DFT results

[PBE0+SOC] Al2GeS in I-42d, -0.5% biaxial strain in the (110) plane: theoretical lowest direct bandgap = 2.742 eV, strain energy = 0.509 meV/atom, average in-plane stress (σ_xx + σ_yy)/2 (tensile > 0) = -0.747 GPa
[HSE06] As1 N6 Sb1 in #146: theoretical lowest direct bandgap = 1.897 eV, m_h* (harmonic average over directions) = 0.500 mₑ